Calculated properties

We ran r2SCAN on HSE06 geometries on the F_O–Al_Sn complex in rutile SnO2 (#136) (charge +1, spin 1/2, about Cs symmetry, nucleus: Sn with 6 O at 2.05 to 2.11 Å, 4.62 Å from the atom with the most spin, mean of 2 alike) (remark: the isotropic part lacks core polarization) and found that its isotropic ¹¹⁹Sn hyperfine coupling a is 49.3 MHz and its axial ¹¹⁹Sn hyperfine coupling b (A∥ = a + 2b) is -1.14 MHz.
We ran PBEsol on HSE06 geometries on the Sn_C–O_C complex in diamond (C) (charge -1, spin 1/2, about C1 symmetry, nucleus: Sn with 1 O at 1.84 Å and 7 C at 1.92 to 2.56 Å, part of the defect, 2.52 Å from the atom with the most spin) (remark: the isotropic part lacks core polarization) and found that its isotropic ¹¹⁹Sn hyperfine coupling a is 146 MHz and its axial ¹¹⁹Sn hyperfine coupling b (A∥ = a + 2b) is -7.08 MHz.
When the Cu_i–Sn_Hf complex in m-HfO2 (charge 0, spin 1/2, about C1 symmetry, nucleus: Sn with 5 O at 2.03 to 2.21 Å and 1 Cu at 2.45 Å, part of the defect and with the most spin) is calculated with HSE06 (remark: this charge is never the stable one; the isotropic part lacks core polarization), the isotropic ¹¹⁹Sn hyperfine coupling a is -20372 MHz and the axial ¹¹⁹Sn hyperfine coupling b (A∥ = a + 2b) is -129 MHz.
We ran HSE06 on the Sn_Ga–Cd_Ga complex in Ga1 N1 (charge +1, spin 1/2, about Cs symmetry, nucleus: Sn with 4 N at 2.02 to 2.05 Å, part of the defect, 5.2 Å from the atom with the most spin) (remark: the isotropic part lacks core polarization) and found that its isotropic ¹¹⁹Sn hyperfine coupling a is 34.4 MHz and its axial ¹¹⁹Sn hyperfine coupling b (A∥ = a + 2b) is -3.67 MHz.